Calculations on TiMo2Al9 (space group Fmmm) with r2SCAN yield a formation energy of -0.38 eV per atom.

Calculations on moganite (SiO2) (space group C2/c) (+1% biaxial strain in the (010) plane) with PBEsol yield a theoretical band gap of 5.64 eV. When unstrained SiO2 (quartz, P3121) is measured, the band gap is 9.0 eV (approximate).

Calculations on In3AlAs2Bi2 (space group P3m1) with HSE06 yield an elastic constant C44 of 18.06 GPa, a Poisson's ratio (Hill average) of 0.299, a longitudinal speed of sound in a polycrystal of 3.495 km/s, a transverse speed of sound in a polycrystal of 1.871 km/s and an elastic Debye temperature of 196.7 K.

With PBEsol, we obtain for Co4Rh (space group I4/m) a volume of 11.2 Å³ per atom.

With LDA, we obtain for Hg2Zn3S5 (space group R3m) (+2% uniaxial strain along [11-20]) a theoretical band gap of 0.27 eV.

Calculations on delafossite YCuO2 (space group R-3m) (-1% uniaxial strain along [11-20]) with r2SCAN yield an energy relative to the unstrained cell of 0.734 meV/atom and a uniaxial stress, positive in tension of -1.541 GPa.

Calculations on Sc2MoAl2Ga (space group C2/m) (+3.6% shear strain between [010] and [100]) with r2SCAN (remark: without LO-TO splitting) yield a highest zone-center phonon frequency of 431 cm⁻¹.

With DD-r²SCANH+SOC, we obtain for 3R-WS2 (space group R3m) a theoretical band gap of 1.46 eV. As measured, it has an optical gap of 2.07 eV (3R).